DFT results

SevenNet-l3i5 (machine-learned potential) predicts that trigonal InAl₂ (space group P3̄m1) (remark: doubtful: it relaxed to a cell whose proportions differ from the given one's by over 8%) has a formation energy of 0.10 eV atom⁻¹.
PBE predicts that CdZn2Sc2O6 (space group R3m) has a formation energy of -2.23 eV atom⁻¹.